- tetragonal intermetallic VRhGa (I4mm): DFT (LDA) density of states within about 0.2 eV of the Fermi level 0.852 states/eV per atom, mean Fermi velocity 2.608 10⁵ m/s
- tetragonal intermetallic Zr4AuZn3 (P4/mmm): DFT-r2SCAN density of states within about 0.2 eV of the Fermi level 0.582 states/eV per atom
- NiCo3 (Pm-3m): WC density of states within about 0.2 eV of the Fermi level 1.101 states/eV per atom, mean Fermi velocity 3.131 10⁵ m/s, spin polarisation near the Fermi level -71.83 %, largest spin moment on one atom 1.715 μB
- tetragonal intermetallic Zn4RhNi (I4/mmm): HSE12s density of states within about 0.2 eV of the Fermi level 0.330 states/eV per atom
- NbTiC2 (P4/mmm): DFT-PBEsol density of states within about 0.2 eV of the Fermi level 0.317 states/eV per atom, mean Fermi velocity 6.314 10⁵ m/s, Drude plasma energy (mean over directions) 5.944 eV, Drude plasma energy (in the basal plane) 5.891 eV, Drude plasma energy (along c) 6.050 eV, resistivity times mean free path, ρλ (mean over directions) 9.519 10⁻¹⁶ Ω m²
- cubic ScTi3N4 (scandium titanium nitride) (Pm-3m), cell parameters taken from ScHf3N4: PBEsol+SOC density of states within about 0.2 eV of the Fermi level 0.491 states/eV per atom
- hexagonal intermetallic MgZnGa (P63/mmc): DFT-HSE06 density of states within about 0.2 eV of the Fermi level 0.326 states/eV per atom
- tetragonal Pt4Pd3Si (platinum palladium silicide) (I4/mmm), +2.25% shear, axes [110] and [001]: r2SCAN+SOC density of states within about 0.2 eV of the Fermi level 0.901 states/eV per atom
- Heusler MnCo2Si (Fm-3m): DFT-r2SCAN density of states within about 0.2 eV of the Fermi level 0.279 states/eV per atom, mean Fermi velocity 5.636 10⁵ m/s, spin polarisation near the Fermi level 99.04 %, largest spin moment on one atom 3.149 μB; vs experiment: ordered moment = 3.57 μB (Heusler, for Mn)
- hexagonal intermetallic Hf6PtAl2 (P-62m): HISS density of states within about 0.2 eV of the Fermi level 0.522 states/eV per atom
- tetragonal intermetallic V4MoAl (P4/mmm), under 6 GPa pressure: PBEsol+SOC density of states within about 0.2 eV of the Fermi level 0.793 states/eV per atom
- tetragonal LaPtAs (lanthanum platinum arsenide) (I41md), biaxially strained by +3% in the (110) plane, cell otherwise fixed: OFR2 density of states within about 0.2 eV of the Fermi level 0.468 states/eV per atom, energy relative to the unstrained cell 30.67 meV/atom, mean in-plane stress, positive in tension 6.979 GPa
- trigonal Ga4N3As (P3m1), +3% uniaxial deformation along [1-100], cell otherwise fixed: r2SCAN+SOC density of states within about 0.2 eV of the Fermi level 0.073 states/eV per atom, energy relative to the unstrained cell 8.428 meV/atom, uniaxial stress, positive in tension 6.562 GPa
- CaMgGa2Al (I-4m2): r2SCAN+D3(BJ) density of states within about 0.2 eV of the Fermi level 0.217 states/eV per atom
- NiSbO2 (C2221), +3% uniaxial strain along [100]: DFT-r2SCAN density of states within about 0.2 eV of the Fermi level 0.116 states/eV per atom, spin polarisation near the Fermi level -56.52 %, largest spin moment on one atom 1.071 μB, energy relative to the unstrained cell 3.100 meV/atom, uniaxial stress, positive in tension 2.488 GPa
- orthorhombic intermetallic Cr5Pt (Cmmm): DFT-PBEsol (remark: doubtful) density of states within about 0.2 eV of the Fermi level 0.713 states/eV per atom, spin polarisation near the Fermi level 30.70 %, shear modulus (Hill average) 102.0 GPa, Young's modulus (Hill average) 262.4 GPa, largest spin moment on one atom 1.907 μB, Poisson's ratio (Hill average) 0.285